Simulation summary

When H elimination from adsorbed SiH4 to adsorbed SiH3 on Si-terminated PtSi(011) (lattice axes b < a < c) carrying 10.1 F/nm² (1.58 nm² cell) is calculated with optB88-vdW//rev-vdW-DF2 (remark: the same calculation in rev-vdW-DF2 missed its lab check on clean surfaces' barriers; the surface itself rearranges; the layer rearranges into a lower form than its reference; an adsorbed state may be short-lived; it may split as it lands; the layer has a lower arrangement that the search missed; counts from the reactant's rearranged layer; the top may be too high, as its layer is in a higher form than the reactant's; may include a further rebuilding of the surface; the barrier may be too low, as DFT didn't follow the whole path), the activation energy (Ea) relative to the adsorbed reactant state is 1.00 eV.
We ran RPBE//r²SCAN+rVV10 on the reaction Ga* + F* + HBr(g) → GaBr* + HF(g) at the added Ga atom (originally bonded to 6 F) on GaF3(01-12) with a single GaF3 unit added (2.01 nm² cell) (remark: not checked against measurements) and found that its ligand uptake energy (negative = exothermic) is -0.47 eV.
We ran r²SCAN ΔSCF on r²SCAN+rVV10 geometries on a C atom (in C4H10GaO; bonded to 2 H, C and Ga) of the adsorbed product of the step O-GaEt2* + N2O → O-GaEt(OEt)* + N2 (earlier: GaEt3 binds at O-H and loses Et as C2H6) on hydroxyl-terminated beta-Ga2O3 (010) surface carrying 5.8 OH/nm² at terminal sites and 5.8 OH/nm² at bridging sites (coverage 0.73 per nm²) (remark: not checked against measurements; the product may have lower forms) and found that its C 1s XPS binding-energy shift relative to C bonded to 2 H, C and Ga in gas-phase TEG is 0.18 eV, its C 1s core-level binding energy shift, initial-state term, relative to C bonded to 2 H, C and Ga in triethylgallium vapor is 1.08 eV and its final-state (screening) part of the C 1s shift (relative to C bonded to 2 H, C and Ga in gaseous GaEt3) is -0.90 eV.
When cleavage through a sheet of Pd on Ru sites in the (0001) plane of Ru (P63/mmc) (3.95 Pd per nm² or 1 per 4 primitive cells of the plane, neutral cell, cut between atomic planes 2.13 Å apart) is calculated with r²SCAN+rVV10 on r²SCAN geometries (remark: the same calculation in r2SCAN missed its lab check), the change in relaxed work of separation per Pd atom (bulk-to-surface segregation energy, negative if embrittling) is -0.93 eV and the relative change in relaxed cleavage energy compared with the pristine crystal is -9.0 %.
We ran harmonic transition-state theory on RPBE//rev-vdW-DF2 on the reaction SiCl2* → SiCl* + Cl* on Si-terminated Mo3Si(110) precovered with 14.8 N per nm² (1.35 nm² cell) (remark: the surface itself rearranges; the layer has a lower arrangement that the search missed; may include a further rebuilding of the surface) and found that its log₁₀ of the forward rate constant kf (s⁻¹) at 200 °C is 5.3, its log₁₀ of the forward rate constant kf (s⁻¹) at 300 °C is 6.6 and its log₁₀ of the forward rate constant kf (s⁻¹) at 400 °C is 7.5.
When a Ga atom (bonded to 4 O; 3.61 Å from the defect) at interstitial H (charge -1; as H on metal; nearest metals Ga at 1.8 Å, In at 1.9 Å, Ga at 2.6 Å, In at 2.8 Å and Zn at 3.5 Å) in amorphous InGaZnO4 quenched at 3 K/ps is calculated with LAK on r²SCAN geometries (remark: such values missed their lab check; a learned potential made the glass; usually not the lowest form at this charge; includes a lasting rearrangement of the glass), the ⁷¹Ga quadrupole coupling C_Q (eQV_zz/h) is -19.7 MHz.
We ran r2SCAN on interstitial Cu at the (4,2) single Shockley stacking fault on the (0001) plane of silicon carbide (#186) (6H polytype, Zhdanov numbers counted towards the Si face, charge +1) and found that its Bader charge of Cu at the lowest-energy site near the middle of the fault is 0.32 e and its shortest Cu–atom distance at the lowest site near the fault centre is 1.962 Å.
We ran optB88-vdW//rev-vdW-DF2 on the decomposition of surface-bound HCHO to surface-bound HCO and H on Ir(111) with 2.9 coadsorbed PF3 per nm² (1.03 nm² cell) (remark: the same calculation in rev-vdW-DF2 missed its lab check on clean surfaces' barriers; any barrier to entering the layer is left out; the saddle is mainly another motion than the bond's breaking) and found that its transition-state energy relative to the gas-phase reactant is -0.92 eV.
When an interstitial N2 molecule in amorphous In-Ga-Zn oxide (In:Ga:Zn = 3:1:2) is calculated with r2SCAN (remark: a learned potential made the glass; not checked against measurements; a lower hop is often missed; one hop doesn't show how mobile it is), the σ(min. single-hop Ea) over void-adjacent sites (N2 migration, q = 0) is 0.83 eV.
When HF attack on the germanium model cluster Ge(GeH3)(OH)2-GeH3 with Ge–Ge bond rupture in aqueous solution (6 further explicit waters, etchant at 1 mol/L, associative path) is calculated with ωB97M-V/SMD//B3LYP-D4 (remark: this method missed its lab check), the Gibbs energy change ΔG for forming the prereaction complex from the separated reactants at 25 °C is 17.0 kJ/mol, the ΔG of TS1 for Ge-F bond formation at 25 °C with respect to the separate reactants is 62.7 kJ/mol, the free energy of intermediate 1 (adduct) at 25 °C with respect to the separated reactants is 50.9 kJ/mol, the free energy of the second transition state (Ge–Ge bond breaking) with respect to the isolated reactants at 25 °C is 125.0 kJ/mol, the Gibbs free energy change at 25 °C from the separated reactants to the second intermediate, with the bond broken and a new group bonded to the central atom is 120.0 kJ/mol and the product-complex free energy at 25 °C, referenced to the free reactants is -2.7 kJ/mol.
We ran PBEsol on Ar randomly substituted for Mo in molybdenum (#229) (6.0 per 100 lattice sites) and found that its typical spacing from one argon atom to the closest other argon atom is 2.98 Å, its typical nearest-neighbor distance from Ar to Mo is 2.61 Å and its typical spacing from one molybdenum atom to the closest other molybdenum atom is 2.65 Å.
When ZrO2 with the monoclinic P21/c structure and dual cation substitution by Sr (3.12%) and Nb (6.25%) (stress-free, one quasi-random Zr29Nb2SrO64 cell) is calculated with r2SCAN (remark: not checked against measurements), the ⟨ε∞⟩ is 4.92.
When Mg on In's site next to Mg on In's site in bixbyite In2O3 (Ia-3) (charge 0, on the In site with 6 O at 2.13 to 2.23 Å, atom: Mg with 5 O at 1.98 to 2.15 Å, part of the defect) is calculated with HSE06 ΔSCF on r²SCAN geometries (remark: such values missed their lab check, which had only other elements; the frozen core may make Mg's shifts 10 to 20% too large), the Mg 2p core-level binding energy shift relative to substitutional Mg on the In site in charge state -1 is 0.32 eV.
We ran HSE06 on a Ge dangling bond (backed by two Ge and one Si) with added SH near the interface of SiO2 on relaxed Si0.25Ge0.75(001) (0.5 Å into the Si0.25Ge0.75 from interface 2) (remark: one site in one model; one charge is only metastable; a lower structure may be missing; the passivant also bonds to other atoms; its depth differs with its charge; this method missed its lab check) and found that its +2/0 trap level above the Si0.25Ge0.75 valence band edge is -0.67 eV.
We ran r²SCAN on HSE06 geometries on a H_i-Ti_Hf pair in hafnium oxide (#29) (charge +2, spin 1/2, about C1 symmetry, nucleus: Ti with 7 O at 1.89 to 2.43 Å and 1 H at 2.33 Å, part of the defect, 2.07 Å from the atom with the most spin) (remark: transition-metal guests' couplings missed their lab check; the electron may be partly the host's own; the orbital term is left out, and may be large; in a test radical the isotropic part was over 25% off the all-electron value) and found that its ⁴⁷Ti anisotropic hyperfine coupling b (A∥ = a + 2b) is 0.19 MHz.
When gaseous Co(CO)2(NO)(NMe3)⁻ (doublet, in loosely held pieces, anion of: dicarbonyl(nitrosyl)(trimethylamine)cobalt) is calculated with ωB97X-D3(BJ), the shortest d(Co–C) is 1.760 Å and the shortest d(Co–N) is 1.721 Å.
We ran LAK on r²SCAN geometries on an In atom (bonded to 6 O; 3.63 Å from the defect) at an O vacancy holding two H (charge 0; as two H on metals; the missing O was bonded to 4 In; nearest metals In at 2.1 Å, In at 2.2 Å, In at 2.3 Å, In at 2.4 Å and Ga at 3.2 Å) in amorphous In-Ga-Zn oxide (In:Ga:Zn = 4:1:1) (remark: such values missed their lab check, which had only other elements; a learned potential made the glass; the sign means little, as η is near 1) and found that its ¹¹⁵In quadrupole coupling C_Q (eQV_zz/h) is 148 MHz.
We ran DD-PBE0 on HSE06 geometries on Ir on Al's site in α-Al2O3 (R-3c) (charge -3, spin 1/2, about C1 symmetry, nucleus: Al with 3 O at 1.79 to 1.81 Å, 2.34 Å from the atom with the most spin) (remark: this charge is never the stable one) and found that its Voronoi spin population of the atom is -0.007 electrons.
When the reaction Rh(acac)(CO)2* → Rh(CH3C(O)CHC(CH2)O)(CO)2* + H* on Rh(111) precovered with 5.1 C2H5 per nm² (1.57 nm² cell, acac: acetylacetonate) is calculated with r²SCAN+rVV10//rev-vdW-DF2 (remark: the same calculation in rev-vdW-DF2 missed its lab check on clean surfaces' barriers; the barrier may be too high, as the path starts above the reactants' lowest state; the slab's lower magnetic state isn't used), the activation energy (Ea) relative to the adsorbed reactant state is 2.09 eV, the transition-state energy relative to the gas-phase reactant is -0.14 eV and the TS energy shift, covered minus clean surface, gas-referenced is 3.48 eV.
When an N vacancy with added 2 H near the interface of Si3N4 on Si(001) (2.1 Å into the amorphous Si3N4 from interface 1) is calculated with HSE06 (remark: one site in one model; not checked against measurements), the −ΔE for the capture of 2 free H atoms, with q = 0 before and after capture is 5.51 eV.
When the C_i defect in baddeleyite (zirconia) (net spin 1 μB at charge -3 and 0 μB at charge -4, in a metastable form at charge -4) is calculated with r2SCAN (remark: one charge is never the lowest (negative U); the same atoms are lower as another defect; such energies were too low in their lab check), the vertical optical transition energy for electron ionization at q = -4 is 1.94 eV.
When an O atom (neighbours Ga at 1.84 Å (which has 4 O), Ga at 1.85 Å (4 O), Ga at 2.15 Å (5 O)) in gallium zinc oxide (amorphous, 5 Ga per 1 Zn) (defect-free, quenched sample 1, 1 eV broadening, energy scale calibrated to ZnO's measured peak) is calculated with r²SCAN with a full core hole (remark: not checked against measurements; a learned potential made the glass), the oxygen K-edge photoabsorption cross section at peak 1 of 3 is 1.21 Mb, the O K-edge XAS intensity at the top of peak 2 of 3 (as a cross section) is 0.98 Mb and the absolute height of the 3rd of 3 oxygen K-edge absorption peaks is 0.70 Mb.
When Sn on Si's site next to interstitial Li in α-quartz SiO2 (P3221) (charge 0, spin 1/2, about C1 symmetry, nucleus: O with 1 Si at 1.59 Å and 1 Sn at 1.97 Å, 1.97 Å from the atom with the most spin) is calculated with r²SCAN on HSE06 geometries, the electric quadrupole interaction constant eQV_zz/h of O-17 is -4.18 MHz and the Voronoi spin population of the atom is 0.139 electrons.
When the reactant complex of the gas-phase protolysis IrF6 + (CH3)2NNH2 → Ir(CH3N(CH3)NH)F5 + HF (quartet) is calculated with r²SCAN-D4//ωB97X-D3(BJ) (remark: not checked against measurements; strong spin-orbit coupling is left out), the H(298 K) − ΣH(free reactants, 298 K) is -176.7 kJ/mol.
When interstitial O in amorphous In-Ga oxide (In:Ga = 1:5) is calculated with HSE06 (remark: a learned potential made the glass; not checked against measurements, and a related check on crystals missed), the spread (1σ) of the 0/-2 defect transition level over sites is 0.19 eV.
We ran LAK on r²SCAN geometries on an O atom (bonded to 1 In and 2 Ga; 3.30 Å from the defect) at an O vacancy (charge 0; the missing O was bonded to 3 In and 1 Zn; nearest metals In at 1.9 Å, Zn at 1.9 Å, In at 2.1 Å, In at 3.2 Å and Zn at 3.5 Å) in amorphous oxide with a metal composition of In:Ga:Zn = 3:2:1 (remark: such values missed their lab check; a learned potential made the glass; it may ionize in a larger cell) and found that its ¹⁷O quadrupolar coupling constant C_Q is 5.90 MHz.
When V_O–N complex near the a-SiO2/a-InGaZnO4 interface (2.2 Å into the amorphous InGaZnO4 from interface 2) is calculated with HSE06 (remark: one site in one model; this method missed its lab check), the Fermi contact coupling of 14N at the atom carrying the most spin, charge state +2 is 36.0 MHz.
When the Cr_In defect in indium phosphide (neutral, 3 unpaired electrons, 1e20 defects/cm³) is calculated with HSE06 (partly with r²SCAN force constants) + T-matrix and Boltzmann transport (remark: the same calculation in r2SCAN missed its lab check; leaves out scattering by the defect's spin or reorientation; rough, as its electronic state depends on the k-points; rough, as an atom is too loosely held to be harmonic), the phonon thermal conductivity at 300 K with the defect's mass mismatch but unchanged force constants is 45.0 W m⁻¹ K⁻¹ and the phonon thermal conductivity at 300 K with defect-induced force-constant changes but no mass difference is 14.0 W m⁻¹ K⁻¹.
We ran transition-state theory with Eckart tunneling on ωB97M-V//ωB97X-D3(BJ) on the gas-phase oxidative addition Rh(C2H4)2(acac) + CH3OH → RhH(C2H4)2(CH3O)(acac) (acac: acetylacetonate) (remark: this method missed its lab check on rates; may be far slower at low pressure) and found that its log₁₀ of the rate coefficient in cm³ molecule⁻¹ s⁻¹ at 100 °C in the high-pressure limit is -37.0, its log₁₀ of the rate coefficient in cm³ molecule⁻¹ s⁻¹ at 200 °C in the high-pressure limit is -32.3, its log₁₀ of the rate coefficient in cm³ molecule⁻¹ s⁻¹ at 300 °C in the high-pressure limit is -29.1 and its log₁₀ of the rate coefficient in cm³ molecule⁻¹ s⁻¹ at 400 °C in the high-pressure limit is -26.9.
When wurtzite ZnS with Cd on 8.33% of the cation sites (stress-free, one quasi-random Zn44Cd4S48 cell) is calculated with r²SCAN+rVV10, the effective coordination number of zinc is 4.0, the mean interatomic distance from Zn to its bonded neighbors is 2.330 Å, the effective coordination number of cadmium is 4.0, the mean interatomic distance from Cd to its bonded neighbors is 2.498 Å, the effective coordination number of sulfur is 4.0 and the mean interatomic distance from S to its bonded neighbors is 2.339 Å.
We ran r2SCAN on a Ga atom (bonded to 4 O; 3.63 Å from the defect) at an O vacancy holding one H (charge -1; as H on metal; the missing O was bonded to 2 Ga; nearest metals Ga at 1.4 Å, Ga at 1.7 Å, Ga at 2.6 Å, In at 2.9 Å and In at 3.5 Å) in indium gallium oxide (amorphous, 1 In per 2 Ga) (remark: such values missed their lab check; a learned potential made the glass; metals trap two of the electrons, and in HSE06 such forms are almost never as stable as charge +1) and found that its ⁷¹Ga quadrupole coupling C_Q (eQV_zz/h) is 20.5 MHz and its ηQ is 0.34.
We ran TASK on nitrogen substituting for oxygen near the interface of amorphous Al2O3 on amorphous In3GaZn2O8 (2.4 Å into the amorphous In3GaZn2O8 from interface 1, at a site bonded to 2 Ga + 1 Zn) (remark: one site in one model; shallow levels aren't counted; includes a wider rearrangement of the stack; a more oxidized form may be more stable; its depth differs with its charge) and found that its stable charge state at the VBM of amorphous In3GaZn2O8 is 5 e and its defect charge state with the Fermi level at the conduction band edge of amorphous In3GaZn2O8 is -1 e.